Simulation summary

| Compound | Space group | System | Functional | Remark | Bader charge of the Pb atom in charge state 0 [e] |
|---|---|---|---|---|---|
| ordered Ge0.25Si0.75 | P-4m2, no. 115 | Pb_{Si} defect, chemically ordered alloy, 2g lattice site, coordination shell of 2 Si and 2 Ge with mean radius 2.38 Å | r²SCAN | may be far off, from a poor partition | 0.00 |